Computed values

GeSb2Se4 (#166), n-type conduction by r²SCAN with spin–orbit coupling (remark: The undoped crystal's own electrons and holes change the coefficient by 10 μV/K or more up to 10¹⁹ per cm³ at 600 K and up to 10¹⁹ at 900 K, and the second set's often at heavier doping and lower temperature too. Those values, of which some even have their sign reversed, hang on the gap, and on giving electrons and holes the same relaxation time. r2SCAN usually makes a gap too narrow. HSE06 gives these bands a gap of 0.30 eV) => 900 K Seebeck coefficient when doped to 1e+18 carriers per cubic centimeter 12 μV/K, 900 K Seebeck coefficient when doped to 1e+19 carriers per cubic centimeter -138 μV/K, 900 K Seebeck coefficient when doped to 1e+20 carriers per cubic centimeter -189 μV/K, 900 K Seebeck coefficient when doped to 1e+21 carriers per cubic centimeter -111 μV/K
CdCl2-type cadmium dibromide, free holes by r²SCAN with spin–orbit coupling => 900 K Seebeck coefficient when doped to 1e+18 carriers per cubic centimeter 853 μV/K, 900 K Seebeck coefficient when doped to 1e+19 carriers per cubic centimeter 655 μV/K, 900 K Seebeck coefficient when doped to 1e+20 carriers per cubic centimeter 457 μV/K, 900 K Seebeck coefficient when doped to 1e+21 carriers per cubic centimeter 259 μV/K
BYF (#12), free holes by r²SCAN with spin–orbit coupling (remark: The holes are so heavy that they may hop rather than move in bands, which the calculation assumes) => 900 K Seebeck coefficient when doped to 1e+18 carriers per cubic centimeter 856 μV/K, 900 K Seebeck coefficient when doped to 1e+19 carriers per cubic centimeter 658 μV/K, 900 K Seebeck coefficient when doped to 1e+20 carriers per cubic centimeter 459 μV/K, 900 K Seebeck coefficient when doped to 1e+21 carriers per cubic centimeter 262 μV/K
AgAsSeO6 (#149), free holes by r²SCAN with spin–orbit coupling (remark: The undoped crystal's own electrons and holes change the coefficient by 10 μV/K or more up to 10¹⁸ per cm³ at 600 K and up to 10¹⁹ at 900 K, and the second set's often at heavier doping and lower temperature too. Those values, of which some even have their sign reversed, hang on the gap, and on giving electrons and holes the same relaxation time. r2SCAN usually makes a gap too narrow. HSE06 gives these bands a gap of 1.97 eV) => 900 K Seebeck coefficient when doped to 1e+18 carriers per cubic centimeter -184 μV/K, 900 K Seebeck coefficient when doped to 1e+19 carriers per cubic centimeter 327 μV/K, 900 K Seebeck coefficient when doped to 1e+20 carriers per cubic centimeter 447 μV/K, 900 K Seebeck coefficient when doped to 1e+21 carriers per cubic centimeter 254 μV/K
strontium lutetium oxide (#62), n-type conduction by HSE06 with spin–orbit coupling => 900 K Seebeck coefficient when doped to 1e+18 carriers per cubic centimeter -595 μV/K, 900 K Seebeck coefficient when doped to 1e+19 carriers per cubic centimeter -398 μV/K, 900 K Seebeck coefficient when doped to 1e+20 carriers per cubic centimeter -208 μV/K, 900 K Seebeck coefficient when doped to 1e+21 carriers per cubic centimeter -63 μV/K
CoAsO4 (#109), free holes by r²SCAN+U with spin–orbit coupling => 900 K Seebeck coefficient when doped to 1e+18 carriers per cubic centimeter 879 μV/K, 900 K Seebeck coefficient when doped to 1e+19 carriers per cubic centimeter 681 μV/K, 900 K Seebeck coefficient when doped to 1e+20 carriers per cubic centimeter 483 μV/K, 900 K Seebeck coefficient when doped to 1e+21 carriers per cubic centimeter 286 μV/K
In2Ca3As4 (#58), n-type conduction by r²SCAN with spin–orbit coupling (remark: The undoped crystal's own electrons and holes change the coefficient by 10 μV/K or more up to 10¹⁸ per cm³ at 900 K, and the second set's often at heavier doping and lower temperature too. Those values hang on the gap, and on giving electrons and holes the same relaxation time. r2SCAN usually makes a gap too narrow. HSE06 gives these bands a gap of 0.82 eV) => 900 K Seebeck coefficient when doped to 1e+18 carriers per cubic centimeter -412 μV/K, 900 K Seebeck coefficient when doped to 1e+19 carriers per cubic centimeter -328 μV/K, 900 K Seebeck coefficient when doped to 1e+20 carriers per cubic centimeter -195 μV/K, 900 K Seebeck coefficient when doped to 1e+21 carriers per cubic centimeter -67 μV/K
CdKSb (#129), n-type conduction by r²SCAN with spin–orbit coupling (remark: The undoped crystal's own electrons and holes change the coefficient by 10 μV/K or more up to 10¹⁹ per cm³ at 300 K, up to 10²⁰ at 600 K and up to 10²⁰ at 900 K, and the second set's often at heavier doping and lower temperature too. Those values hang on the gap, and on giving electrons and holes the same relaxation time. r2SCAN usually makes a gap too narrow. HSE06 gives these bands a gap of 0.14 eV) => 900 K Seebeck coefficient when doped to 1e+18 carriers per cubic centimeter -33 μV/K, 900 K Seebeck coefficient when doped to 1e+19 carriers per cubic centimeter -37 μV/K, 900 K Seebeck coefficient when doped to 1e+20 carriers per cubic centimeter -65 μV/K
TlHCO2 (Pnna), holes by r²SCAN with spin–orbit coupling => 900 K Seebeck coefficient when doped to 1e+18 carriers per cubic centimeter 710 μV/K, 900 K Seebeck coefficient when doped to 1e+19 carriers per cubic centimeter 512 μV/K, 900 K Seebeck coefficient when doped to 1e+20 carriers per cubic centimeter 315 μV/K, 900 K Seebeck coefficient when doped to 1e+21 carriers per cubic centimeter 130 μV/K
Y4Ba3O9 (#155), free holes by r²SCAN with spin–orbit coupling => 900 K Seebeck coefficient when doped to 1e+18 carriers per cubic centimeter 860 μV/K, 900 K Seebeck coefficient when doped to 1e+19 carriers per cubic centimeter 662 μV/K, 900 K Seebeck coefficient when doped to 1e+20 carriers per cubic centimeter 464 μV/K, 900 K Seebeck coefficient when doped to 1e+21 carriers per cubic centimeter 268 μV/K
Bi2Rh (#2), n-type conduction by HSE06 with spin–orbit coupling => 900 K Seebeck coefficient when doped to 1e+18 carriers per cubic centimeter 7 μV/K, 900 K Seebeck coefficient when doped to 1e+19 carriers per cubic centimeter 7 μV/K, 900 K Seebeck coefficient when doped to 1e+20 carriers per cubic centimeter 2 μV/K, 900 K Seebeck coefficient when doped to 1e+21 carriers per cubic centimeter -33 μV/K
Ba2PCl (R-3m), holes by HSE06 with spin–orbit coupling => 900 K Seebeck coefficient when doped to 1e+18 carriers per cubic centimeter 862 μV/K, 900 K Seebeck coefficient when doped to 1e+19 carriers per cubic centimeter 665 μV/K, 900 K Seebeck coefficient when doped to 1e+20 carriers per cubic centimeter 467 μV/K, 900 K Seebeck coefficient when doped to 1e+21 carriers per cubic centimeter 271 μV/K